DFT results

Calculations on AuCd-type MoPt (+2.25% equibiaxial strain in (010)) with DFT-PBEsol yield a longest Pt–X distance (X = first-shell neighbor) of 2.850 angstrom and a strain perpendicular to the (010) plane of -1.132 %.